## wurtzite Al0.75Sc0.25N with Ti on 8.33% of the cation sites and C on 8.33% of the anion sites, stress-free, one quasi-random Al32Sc12Ti4C4N44 cell
r2SCAN+rVV10 results
mean BEC of Al perpendicular to c: 2.65 e
average Born effective charge of Al along the c axis: 2.79 e
mean BEC of Ti perpendicular to c: 3.18 e
average Born effective charge of Ti along the c axis: 3.64 e
mean BEC of Sc perpendicular to c: 3.10 e
average Born effective charge of Sc along the c axis: 3.43 e

## polar orthorhombic (Pca21) Hf0.75Zr0.25O2 with Al on 12.5% of the cation sites and compensating vacancies on 3.12% of the O sites, stress-free, one quasi-random Hf21Zr7Al4O62 cell
r2SCAN+rVV10 results
Born effective charge Z* of Al (average): 3.28 e
Born effective charge Z* of Hf (average): 5.11 e
Born effective charge Z* of Zr (average): 5.26 e
Born effective charge Z* of O (average): -2.54 e